Within hybrid DFT (HSE06), the neutral point defect V_I (site 3 of 3) in Rb₄KI₅ (Immm) (periodic cell with 30 atoms) is found to have a mean outward shift of the defect site's first shell of neighbours of -0.027 Å and a largest shift of a host atom of 0.038 Å.

The (0001) surface of Mn2Ga2Sn (P-3m1) (9.9 Å film) was studied in vdW-DF-C09, where its calculated band gap equals 0.00 eV.